DFT results

Within r2SCAN+rVV10, wurtzite ZnO doped with Y (12.5% of cation sites), charge-compensated by cation vacancies (6.25% of cation sites) (stress-free, one quasi-random Zn39Y6O48 cell) is found to have a mean Z* of Zn normal to the c axis of 2.05 e, a mean Born effective charge of zinc parallel to the c axis of 2.11 e, a mean Z* of Y normal to the c axis of 3.60 e, a mean Born effective charge of yttrium parallel to the c axis of 3.77 e, a mean Z* of O normal to the c axis of -2.11 e and a mean Born effective charge of oxygen parallel to the c axis of -2.19 e.